First-principles data

With AM05, we obtain for Cs2OsCl4Br2 (I4/mmm) a density of states within about 0.4 eV of the Fermi energy of 0.471 states/eV per atom, a spin polarization near the Fermi level of -81.02 % and a largest atomic spin magnetic moment of 1.405 μB.

Calculations on Ir incorporated on the Ru sublattice in tetragonal Ni1 Ru1 W2 (P4/mmm) (1 in every 8 substituted) with DFT (PBEsol) yield a density of states within about 0.4 eV of the Fermi energy of 0.593 states/eV per atom.

With SG4, we obtain for a neutral Ge-on-Ni antisite (next to 2 Ni, 2 Pd and 6 Si) in PdNi7Ge2Si6 (Pm) (32-atom cell) a density of states within about 0.4 eV of the Fermi energy of 0.362 states/eV per atom.

With DFT (r2SCAN), we obtain for a neutral Ge-on-Sn antisite defect (4-fold site) in tetragonal Ge1 Ir4 La2 Sn3 (P-4m2) (30-site supercell) a density of states within about 0.4 eV of the Fermi energy of 0.527 states/eV per atom.

With AM05, we obtain for a neutral vacant Sr site in hexagonal In1 Pd2 Sr1 (P6_3/mmc) (32-site supercell) a density of states within about 0.4 eV of the Fermi energy of 0.433 states/eV per atom.

Calculations on As incorporated on the Ge sublattice in tetragonal Al1 Ge1 Ta4 (I422) (1 in every 4 substituted) with BEEF-vdW yield a density of states within about 0.4 eV of the Fermi energy of 0.631 states/eV per atom.

Calculations on Bi incorporated on the Sb sublattice (4-fold site) in orthorhombic Ag1 Ba1 Pd1 Sb2 (Cmme) (1 in every 12 substituted) with DFT (r2SCAN) yield a density of states within about 0.4 eV of the Fermi energy of 0.371 states/eV per atom.

With hybrid DFT (HSE06), we obtain for P substituting for N (site 2 of 5) in Zr3Ti5N8 (F222) (1 in 16) a density of states within about 0.4 eV of the Fermi energy of 0.324 states/eV per atom.